Calculated properties

Ru at the Σ9 (114)[1-10] symmetric tilt grain boundary in bcc W, one solute atom per 0.85 nm²; DFT-PBEsol (remark: the same calculation in r2SCAN missed its lab check); min E_seg vs. substitutional solute in bulk W (E_seg < 0: segregation favored): -1.42 eV